Calculated properties

Within r2SCAN+SOC, a neutral Se vacancy (site 4 of 6) in PdZrMoSe6 [Cm] (27-atom cell) is found to have a density of states within about 0.4 eV of the Fermi level of 0.317 states/eV per atom.
Within AM05, Va_{As} (q = 0) (site 1 of 7) in InGa5AlAs7 [R3m] (42-atom cell, from the pure elements) (remark: doubtful: it includes the strain energy of another functional's geometry) is found to have a defect formation energy of 3.15 eV.
Within HISS+SOC, Mg2ZnSSe2 [Cmc21] is found to have a calculated smallest direct gap of 3.894 eV.
As substituting for Nb in A15 Nb3Ge [Pm-3n] (1 in 24) was studied in DFT (r2SCAN), where its substitution energy equals -0.23 eV.
Ta_{Hf} in HfPtGa [P-62c] (1 in 12) was studied in DFT (r2SCAN), where its lattice constant a equals 7.100 Å, its lattice constant c equals 7.051 Å, its mean distance from the doped site to its 15 nearest neighbours equals 3.071 Å and its change in volume per atom equals -0.540 %.
Within hybrid DFT (HSE06), the (1 1 0) surface of NbRhAl2 [P4/mmm] (10.4 Å film) is found to have a density of states within about 0.2 eV of the Fermi level of 0.426 states/eV per atom.
Bi4SnSiO10 [Cm] was studied in SOGGA (remark: doubtful), where its hole mass (harmonic mean over directions) equals 1.436 m_e.
Within rVV10, a sheet of SbAt3 [R-3] (3 layers) is found to have a mean distance to the nearest neighbour of 3.154 Å, a height between the outermost atoms of 17.68 Å and a mean spacing of the layers of 6.964 Å.
The (1 1 0) surface of Mn4CoAl5 [P4/mmm] (5.8 Å film) was studied in hybrid DFT (HSE06), where its work function equals 4.40 eV.
Within DFT (PBEsol), Pd4Pt4In [I4/mmm] is found to have a bulk modulus of 225 GPa.
The (010) surface of Cd2Hg2STe3 [Cm] (6.7 Å film) was studied in hybrid DFT (HSE06) (remark: doubtful: it includes the strain energy of another functional's geometry), where its surface energy equals 0.19 J/m².
The (0001) surface of PdNi2 [P-3m1] (12.4 Å film) was studied in DFT (r2SCAN), where its mean distance to the nearest neighbour equals 2.492 Å, its distance between the film's outermost nuclei equals 10.02 Å and its shortest distance between two atoms equals 2.440 Å.
Within DFT (r2SCAN), Ti2PdZn [I4/mmm] is found to have a density of states within about 0.2 eV of the Fermi level of 1.131 states/eV per atom and a mean Fermi velocity of 3.771 10⁵ m/s.
A sheet of HfNbS2Te2 [P2/m] (1 layer) was studied in rVV10, where its work function equals 4.80 eV.
The (0 0 1) surface of CoPt2 [Cmcm] (5.7 Å film) was studied in SevenNet-l3i5 (machine-learned potential), where its surface energy equals 2.03 J/m².
Within DFT (LDA), the (1 0 0) surface of Cr2As [P4/nmm] (8.7 Å film) (remark: doubtful: it includes the strain energy of another functional's geometry) is found to have a surface energy of 2.46 J/m².
ZrTa3Si4C8 [P1] was studied in optPBE-vdW (remark: doubtful: it includes the strain energy of another functional's geometry), where its energy of formation equals -0.04 eV per atom.
Within rSCAN, SrPtZn [P63/mmc] (remark: doubtful) is found to have a density of states within about 0.4 eV of the Fermi level of 0.337 states/eV per atom.
Within r2SCAN+SOC, the (0 1 0) surface of Pt5Cu7 [C2/m] (12.1 Å film) is found to have a density of states within about 0.2 eV of the Fermi level of 0.617 states/eV per atom.
The (0 1 0) surface of Au5Zn2Al2 [C2/m] (4.4 Å film) was studied in GAM, where its density of states within about 0.2 eV of the Fermi level equals 0.311 states/eV per atom.
Within DFT (r2SCAN), Ti_{Mg} in trirutile MgBi2O6 (1 in 4) is found to have a lattice constant a of 4.860 Å, a lattice constant c of 9.875 Å, a mean distance from the doped site to its 6 nearest neighbours of 1.987 Å and a change in volume per atom of 1.883 %.
Within DFT (r2SCAN), a neutral Sb-on-Ga antisite (next to 2 P and 2 Sb) in In3Ga3P2Sb4 [Cm] (36-atom cell) is found to have a mean outward shift of the defect site's first shell of neighbours of 0.204 Å and a largest shift of a host atom of 0.332 Å.
Within DFT (PBEsol), Va_{Al} (q = 0) (14-fold site) in LuFe4Al8 [I4/mmm] (26-atom cell) (remark: doubtful) is found to have a net spin moment of the cell of 10.08 μB.
Within DFT (r2SCAN), Sn_{As} (site 2 of 3) in In3Ga2As5 [C2] (1 in 15) is found to have a lattice constant a of 13.30 Å, a lattice constant b of 5.936 Å, a lattice constant c of 9.418 Å, a mean distance from the doped site to its 4 nearest neighbours of 2.705 Å and a change in volume per atom of 1.641 %.